* L10 NiPt (P4/mmm), neutral Pt vacancy, 32-atom cell, Pt-rich: MACE-MPA-0 (machine-learned potential) formation energy 1.66 eV
* Ga1 S1 Se1 Tl1, neutral Se monovacancy in a sheet, supercell of 36 atoms: HSE06@PBE (remark: doubtful) E_vac − E_CBM 4.56 eV
* N1 Nb1 Ta1 (Cm, No. 8), neutral interstitial Ta, 27-atom simulation cell, with respect to the elemental phases: MS2 (remark: doubtful: it includes the strain energy of another functional's geometry) formation energy 8.68 eV
* S1 Sr1, (001) surface slab, slab thickness of about 12 Å: PBEsol IP 4.16 eV
* NbZrS2Te2 (P2/m): rev-vdW-DF2 volume per atom 24.1 A^3/atom
* LiCu3 (I4/mmm), (100) surface, 9.1 Å film: PBE (remark: doubtful) average DOS within approximately ±0.2 eV of the Fermi level 0.274 states/eV per atom
* B1 In1 P2 (R3m, No. 160), Si substitutional on In, 1 of 7 replaced: LDA (remark: doubtful: it includes the strain energy of another functional's geometry) substitution energy -0.75 eV
* Al2 As1 P1 (P3m1, No. 156), +1.2% biaxial strain in the (0001) plane: HSE06 theoretical largest energy gap near the Fermi level 2.517 eV, theoretical HOMO-LUMO gap 2.517 eV
* Co2GaAs (P21), (001) surface, 14.2 Å film: PBE mean nearest-neighbour (NN) spacing 2.347 Å, separation of the film's two opposite outermost atomic planes 12.68 Å, separation of the closest pair of atoms 2.304 Å
* Gd2O3, (0001) film, about 12 Å thick, with S for the outermost O: PBEsol IP 7.26 eV
* zinc-blende AlP, Se substitutional on P, 1 of 27 replaced: PBE substitution energy 0.57 eV
* Se1 Zn1, (110) surface slab, ≈12 Å thick, Se → O substitution at the outermost Se sites: PBEsol mean nearest-neighbour (NN) spacing 2.207 Å, separation of the outermost nuclei along the surface normal 8.675 Å, substituent–host nearest-neighbor distance in the film 1.936 Å
* YInSSe2, Ca substituting for Y in a sheet, 25% Ca: HSEsol (remark: doubtful) E_vac − EF 7.92 eV
* Al2PN (P-4m2): PBE (remark: doubtful: it includes the strain energy of another functional's geometry) mixing enthalpy with respect to F-43m AlN and F-43m AlP 281.9 meV/atom
* Cd1 H2 O2 (P-3m1, No. 164), two-dimensional (2D) nanosheet, 4 layers thick: PBEsol+D3(BJ) theoretical Eg^dir 1.794 eV
* Cd4 Se3 Te1 (Pm-3m, No. 221): PBE (remark: doubtful: it includes the strain energy of another functional's geometry) mixing enthalpy with respect to Fm-3m CdTe and Fm-3m CdSe 27.66 meV/atom
* Co2 Ge3 Pd1 Pt1 Si1 (Pm, No. 6): MACE-MPA-0 (machine-learned potential) Hill-averaged shear modulus GH 60.90 GPa, polycrystalline Young's modulus (Hill) 160.8 GPa, ω_max(Γ) of the simulation cell 305.8 1/cm, mixing enthalpy with respect to Pm PtPdCo2Si4 and Pm PtPdCo2Ge4 9.794 meV/atom
* Hf1 O8 Zr3 (Amm2, No. 38), Nb substitutional on Zr (site 2 of 2), 1 of 6 replaced: PBEsol substitution energy 3.35 eV
* Ru (Fm-3m), (111) surface, 6.5 Å film: PBEsol average DOS within approximately ±0.2 eV of the Fermi level 0.946 states/eV per atom
* orthorhombic AgInS2 (010), 8.2 Å thick layer: PBEsol E_vac − E_CBM 4.62 eV
* Al3 In2 N6 Sc1 (P3m1, No. 156): PBE elastic stiffness constant C33 261.4 GPa, elastic stiffness constant C44 52.90 GPa, ω_max(Γ) of the simulation cell 775.9 1/cm, mixing enthalpy with respect to P3m1 InAlN2 and P3m1 ScAlN2 2.802 meV/atom
* Al1 Ga1 P2 (P-4m2, No. 115): PBE+D4 volume per atom 20.2 A^3/atom
* orthorhombic GeS (Pnma, No. 62), two-dimensional (2D) nanosheet, 2 layers thick: rev-vdW-DF2 energy of cleavage 0.51 J m⁻²
* wulfenite (PbMoO4), (001) surface, 12.3 Å thick layer: HSE06@PBE IP 8.10 eV